AuBi, thin (10-10)-oriented layer, film thickness ~12 Å | DFT-r2SCAN | average DOS within approximately ±0.2 eV of the Fermi level 0.374 states/eV per atom
1T-TiS2, Ti-site Li (LiTi), 1 in every 9 substituted | r²SCAN+rVV10 | substitutional energy 4.80 eV
Y2O2BrI [P4mm], 2D form, 2 layers thick | rVV10 | average electron effective mass 0.40 m_0
CoSb2O3Br2 [P-1] | PBEsol+DMFT (remark: not the ground state) | largest local d moment surviving at long times in the paramagnet 2.866 μ_B | largest instantaneous d-shell magnetic moment 2.891 μ_B
Ti3PN [Cmcm] | DFT-r2SCAN | atomic volume 12.6 Å3/atom
(10-10)-oriented GaAl2As3 surface [P6_3mc], 3.5-Å-thick slab | DFT-HSE06 | valence band maximum below the vacuum level 6.00 eV
(101)-oriented Y3CuZn2 surface [P4/mmm], 13.2-Å-thick slab | r²SCAN+SOC (remark: doubtful: it includes the strain energy of another functional's geometry) | surface energy γ 1.39 J m⁻²
Sr2PtNiO6 [R-3] | TASK | average DOS within approximately ±0.4 eV of the Fermi level 0.508 states/eV per atom
YCuOSe [P4/nmm], Ni substituting for Cu, 1 in 8 | TASK | net spin magnetisation per cell 1 μ_B | largest atomic spin magnetic moment 0.772 μ_B
CdHg3BeSTe4 [Pm] | DFT-HSE06 | E_f -0.32 eV atom⁻¹
HfZrTiTe6 [P3m1], neutral Hf vacancy, 36-atom cell, from the pure elements | rVV10 | formation energy 3.87 eV
CsTiO6I [P312] | DFT-HSE06 | calculated largest Eg near the Fermi energy 3.706 eV | calculated HOMO-LUMO gap 3.706 eV
GdPd2Ga3 [P6/mmm] | SOGGA | E_f -0.80 eV atom⁻¹
ScAlGe [P4/nmm], Sc-site Hf (HfSc), 1 in every 8 substituted | DFT-r2SCAN | average DOS within approximately ±0.4 eV of the Fermi level 0.436 states/eV per atom
TaRuCoGa [F-43m], neutral Ru-on-Co antisite defect (RuCo), vs. pure elements, 32 atoms/cell | DFT-PBEsol | formation energy -0.54 eV
Si5C3 [I-42m], neutral Si vacancy defect (VSi) (3-fold site), simulation box of 40 atoms | r²SCAN+D3(BJ) (remark: doubtful: a label or description may not fit the structure that was computed) | calculated largest Eg near the Fermi energy 0.540 eV | calculated HOMO-LUMO gap 0.082 eV
monoclinic In2Ge2O7 | DFT-HSE06 | calculated largest Eg near the Fermi energy 3.869 eV | calculated HOMO-LUMO gap 3.869 eV; vs lab value: band gap 4.43 eV
(0001)-oriented BaMo3Se3 surface [P6_3/m], 11.2-Å-thick slab | vdW-DF3-opt1 (remark: doubtful: it includes the strain energy of another functional's geometry) | surface energy γ 1.04 J m⁻²
BaHfV2O8 [P-3m1], vanadium-site W (W_V), 1 in every 6 substituted | DFT-PBEsol | substitutional energy 2.05 eV
Ag2Al [Cm], neutral Ag vacancy defect (VAg) (site 3 of 4), simulation box of 36 atoms | DFT-PBEsol | average DOS within approximately ±0.4 eV of the Fermi level 0.285 states/eV per atom
Hf2Cu2Ga [P4/mbm], Ga-site Sn (SnGa), 1 in every 6 substituted | DFT-r2SCAN | substitutional energy -0.04 eV
PdCu8, thin (100)-oriented layer, film thickness ~12 Å, {110}-oriented with respect to the parent cubic axes | WC | calculated electronic band gap 0.00 eV
(101)-oriented Ta8Mo surface [I4/mmm], 12.3-Å-thick slab | DFT-r2SCAN | calculated electronic band gap 0.00 eV
Ir5Rh4 [I4/mmm] | DFT-r2SCAN | average DOS within approximately ±0.2 eV of the Fermi level 0.961 states/eV per atom
SrAgVTe3 [P21/m], (100) surface, 7.6 Å film | PBEsol+SOC | electron work function 4.51 eV
SnPtS2Te2 [Imm2], Te-site Sb (SbTe) (next to 2 Pt and 1 Sn), 1 in every 8 substituted | DFT-r2SCAN | unit cell dimension a 7.536 Å | b-axis lattice constant 7.983 Å | lattice parameter c 10.63 Å | mean dopant-site bond length (CN = 3) 2.719 Å | ΔV/V (per-atom volumes) -0.133 %
CrHfCN [P3m1], neutral Hf vacancy defect (VHf) (next to 6 N), simulation box of 48 atoms | DFT-r2SCAN | largest atomic spin magnetic moment 2.487 μ_B
PbClBr [Pnma], Pb-site In (InPb), 1 in every 8 substituted | DFT-r2SCAN | calculated HOMO-LUMO gap 0.674 eV
NbCo2Te3 [P21/m], sheet, 2 layers | r²SCAN+rVV10 | total magnetic moment per atom 0.41 μB per atom
(001)-oriented Sr5Ca2 surface [C2/c], 5.3-Å-thick slab | DFT-PBEsol | average nearest-neighbour interatomic distance 3.720 Å | geometric slab thickness excluding atomic radii 4.757 Å | closest atom–atom distance 3.671 Å
Nb3Au2 [I4/mmm] | HSE12 | average DOS within approximately ±0.4 eV of the Fermi level 0.451 states/eV per atom
TeSe2 [C2], neutral Se vacancy defect (VSe), simulation box of 24 atoms | HISS | calculated largest Eg near the Fermi energy 1.037 eV | calculated HOMO-LUMO gap 1.037 eV